Computed values

Within DFT-PBE, Na2O (Pnma) (+1% axial strain in the [100] direction) is found to have a strain-induced change in total energy of 0.304 meV per atom and a longitudinal stress in uniaxial tension (+) or compression (−) of 0.765 GPa.
Within MACE-MPA-0 (machine-learned potential), BaSr2Ti3O9 (P-3m1) (biaxial ε_∥ = -1%, (0001) plane) is found to have a strain-induced change in total energy of 2.934 meV per atom and a mean biaxial stress (tension positive) of -3.798 GPa.
Within GFN1-xTB (tight binding), ordered Si0.5Sn0.5 (Cm) (biaxial ε_∥ = +0.75%, (001) plane) is found to have a strain-induced change in total energy of 0.843 meV per atom and a mean biaxial stress (tension positive) of 0.656 GPa.
CdMnSe2 (R-3m) (-0.75% axial strain in the [0001] direction) was studied in MACE-MPA-0 (machine-learned potential), where its strain-induced change in total energy equals 0.255 meV per atom and its longitudinal stress in uniaxial tension (+) or compression (−) equals -0.488 GPa.